First-principles data

## vanadium cobalt germanide (VCoGe) (space group Pnma, no. 62), (100)-oriented surface, film 6.0 angstroms in thickness
HSE06 results
DOS within ~0.2 eV of E_F: 0.402 states/eV per atom

## magnesium yttrium selenide (MgY2Se3) (space group I4/mmm, no. 139), (110)-oriented surface, film 11.2 angstroms in thickness
LDA results
DOS within ~0.2 eV of E_F: 0.439 states/eV per atom

## Be2Hf (space group P6/mmm), (11-20) surface, 15.1 Å film
r2SCAN+SOC results
DOS within ~0.2 eV of E_F: 0.728 states/eV per atom

## copper phosphide (CuP4), slab cut parallel to the (010) plane, thickness ≈ 7 Å, As substituted for the outermost P
PBEsol results
DOS within ~0.2 eV of E_F: 0.380 states/eV per atom

## CaYSeS(11-20) surface (space group R3m, no. 160), film 7.9 angstroms in thickness
r2SCAN+rVV10 results
DOS within ~0.2 eV of E_F: 0.564 states/eV per atom

## NbSiSe (space group P4/nmm, no. 129), 2D form, 3 monolayers
r2SCAN+D3(BJ) results
DOS within ~0.2 eV of E_F: 0.384 states/eV per atom

## Cr-Ru compound CrRu3 (space group Pmmn, no. 59)
r2SCAN results
DOS within ~0.2 eV of E_F: 0.968 states/eV per atom

## V-Pt-Pd compound VPt4Pd2 (space group C2/m, no. 12), (110)-oriented surface, film 7.0 angstroms in thickness
rev-vdW-DF2 results
DOS within ~0.2 eV of E_F: 0.669 states/eV per atom